First-principles data

[HISS] C6H4BCl3N2Se (C2/m), under 4.5 GPa: theoretical min. direct gap = 2.107 eV
[PBEsol] Rb2HgSe2 (C2/m): lowest optical phonon frequency at Γ (imaginary shown as negative) = 26.21 cm-1
[HSE06] MgZnC (P4222): theoretical electronic band gap = 1.34 eV
[r²SCAN] carbon ditelluride (Pbcn): hole effective mass (harmonic mean over directions) = 0.485 m_0